PET-OMat-S+D3(BJ) (machine-learned potential) predicts that CuAl<sub>3</sub>P<sub>2</sub>Te<sub>2</sub> (P-4m2) has an arithmetic mean of the Voigt and Reuss shear moduli of 32.30 GPa, a Young's modulus E in the Hill approximation of 84.15 GPa, an elastic stiffness coefficient c<sub>11</sub> of 121.5 GPa, an elastic stiffness coefficient c<sub>12</sub> of 36.43 GPa, an elastic stiffness coefficient c<sub>13</sub> of 55.97 GPa and an elastic stiffness coefficient c<sub>33</sub> of 100.1 GPa.
DFT (PBEsol) predicts that AgLi2LaP2 (P-3m1) has an arithmetic mean of the Voigt and Reuss shear moduli of 25.37 GPa, a Young's modulus E in the Hill approximation of 67.85 GPa, an elastic stiffness coefficient c<sub>11</sub> of 130.9 GPa, an elastic stiffness coefficient c<sub>12</sub> of 38.27 GPa and an elastic stiffness coefficient c<sub>13</sub> of 37.11 GPa.
MACE-MPA-0 (machine-learned potential) predicts that AgGaSTe (I2<sub>1</sub>2<sub>1</sub>2<sub>1</sub>) has an arithmetic mean of the Voigt and Reuss shear moduli of 12.32 GPa, a Young's modulus E in the Hill approximation of 33.66 GPa, a ν<sub>VRH</sub> of 0.366, a longitudinal sound speed in the polycrystalline material of 3.334 km s⁻¹, a polycrystalline shear wave velocity of 1.533 km s⁻¹ and a Θ<sub>D</sub> (elastic) of 172.1 K.
SevenNet-l3i5 (machine-learned potential) gives Ta<sub>3</sub>Nb<sub>2</sub>CN<sub>4</sub> (P3m1) an arithmetic mean of the Voigt and Reuss shear moduli of 173.8 GPa, a Young's modulus E in the Hill approximation of 444.2 GPa, an elastic stiffness coefficient c<sub>11</sub> of 547.4 GPa, an elastic stiffness coefficient c<sub>12</sub> of 228.3 GPa, an elastic stiffness coefficient c<sub>13</sub> of 174.5 GPa and an elastic stiffness coefficient c<sub>33</sub> of 762.1 GPa.